DFT results

1. a-In-Zn-O (cation ratio In:Zn = 1:5), O atom (bonded to 1 In and 3 Zn; 2.92 Å from the defect) at an O vacancy holding two H (charge 0; as two H on metals; the missing O was bonded to 2 In and 2 Zn; nearest metals Zn at 1.9 Å, In at 2.2 Å, In at 2.5 Å, Zn at 2.7 Å and Zn at 3.6 Å): r²SCAN (remark: not checked against measurements; a learned potential made the glass; with the core hole its sign may differ) initial-state oxygen 1s core-electron binding energy minus its mean value in the film without defects 0.00 eV, initial-state O 1s core-level binding energy shift relative to the same atom in the defect-free structure 0.22 eV
2. HfSiO4 in I4_1/amd, tetragonal, Hf vacancy next to Ti on the Hf site, charge -2, atom: O with 1 O at 1.49 Å, 1 Si at 1.71 Å and 1 Hf at 2.32 Å, 2.3 Å from the defect: PBEsol ΔSCF on r2SCAN geometries (remark: such values missed their lab check; less sure, as charge may have moved towards the hole) O 1s core-level shift relative to the perfect crystal 1.73 eV
3. amorphous Ga-Zn oxide (Ga:Zn = 1:5), O atom (bonded to 4 Zn; 1.92 Å from the defect) at interstitial H (charge +1; as a hydroxyl; nearest metals Zn at 2.3 Å, Zn at 2.3 Å, Zn at 2.5 Å, Zn at 2.6 Å and Zn at 2.6 Å): r²SCAN (remark: such values missed their lab check; a learned potential made the glass) NQCC C_Q for ¹⁷O -2.25 MHz, quadrupolar asymmetry parameter ηQ 0.61
4. reaction Hf(HN(CH3)2)(NH2)(Cp)* → Hf(NH2)(Cp)* + HN(CH3)2* on Hf/N-terminated HfN(100): harmonic transition-state theory on rev-vdW-DF2 (remark: this method missed its lab check on barriers) log10(kf/s⁻¹) at 200 °C 12.4, log10(kf/s⁻¹) at 300 °C 12.6, log10(kf/s⁻¹) at 400 °C 12.7, log10 kb (s⁻¹ per site, unit coverages) at 300 °C 5.3
5. ordered Hf0.5Zr0.5O2 in Pc, monoclinic, Ti on the Hf site next to Al on the Zr site, polar orthorhombic phase, Hf and Zr in alternate (001) planes, charge 0, spin 1/2, about C1 symmetry, nucleus: Zr with 7 O at 2.03 to 2.30 Å, 3.69 Å from the atom with the most spin: HSE06 (remark: a lower, rearranged state exists; the sign means little, as η is near 1) quadrupolar coupling constant of ⁹¹Zr 20.5 MHz, electric field gradient asymmetry parameter 0.91
6. amorphous Ga-Zn oxide (Ga:Zn = 2:1), O atom (bonded to 2 Ga and 1 Zn; 3.13 Å from the defect) at interstitial H (charge +1; as a hydroxyl; nearest metals Ga at 2.3 Å, Zn at 2.6 Å, Zn at 2.6 Å, Ga at 3.1 Å and Zn at 3.1 Å): HSE06 on r2SCAN geometries (remark: such values missed their lab check; a learned potential made the glass) NQCC C_Q for ¹⁷O 3.83 MHz
7. diffusion of the pair of substitutional Ag and a vacancy on Si sites along the (112)[1-10] symmetric tilt grain boundary in C11b WSi2: r²SCAN (remark: not checked against measurements) barrier height for diffusive migration along [11-1] 3.13 eV
8. ZrO2(-111) (monoclinic, clean surface), Si atom (bonded to 4 O, and to O of the surface) of intact adsorbed Si(OEt)4, adsorbate coverage of 0.75 per nm²: HSE06 ΔSCF on r2SCAN+rVV10 geometries (remark: its lab check passed, but had no case like this) Si 2p3/2 core-level binding energy (CLBE, from the surface's pre-adsorption vacuum level, aligned to one measured peak) 108.10 eV
9. cluster of 6 Ru atoms on the bare GaN(10-10) surface, energetically preferred 3D or upright adsorption geometry: r2SCAN+rVV10 (remark: the program warned about an electronic state) Hirshfeld-partitioned net spin moment on the supported cluster 1.1 μ_B
10. formation of Al(CH3)2* and H* from AlH(CH3)2* on the Al/Sc-terminated Al3Sc(111) slab with CH3 preadsorbed at a surface density of 8.6 nm⁻², in-plane cell area 1.16 nm²: rev-vdW-DF2 length of the breaking Al-H bond in the transition state 2.27 Å, modulus of the imaginary harmonic frequency of the transition structure on a rigid slab 538 1/cm, Q_ads^TS (Bader, net) -0.62 e, zero-point vibrational energy correction to the forward reaction barrier -0.05 eV
11. amorphous In-Ga oxide (In:Ga = 1:2), O atom (of a hydroxyl; neighbours Ga at 1.88 Å (which has 4 O), In at 2.21 Å (5 O); H at 0.975 Å; 0.97 Å from the defect) at interstitial H (charge -1; as a hydroxyl; nearest metals Ga at 2.4 Å, Ga at 2.5 Å, Ga at 2.8 Å, In at 2.9 Å and In at 3.2 Å): r2SCAN ΔSCF (remark: a learned potential made the glass; metals trap two of the electrons, and in HSE06 such forms are almost never as stable as charge +1; includes a lasting rearrangement of the glass; without the cell's charged background, about 0.2 eV higher per unit of positive charge) O 1s XPS binding energy shift vs. the mean over O atoms in the defect-free film 1.19 eV
12. reaction NiCp(NO)* → Ni(Cp)* + NO* on Ni-terminated δ-Ni2Si(100) (axes b < a < c) precovered with 13.4 Si per nm², in-plane cell area 1.05 nm²: RPBE//rev-vdW-DF2 (remark: an adsorbed state may be short-lived) Ea from the adsorbed reactant 0.59 eV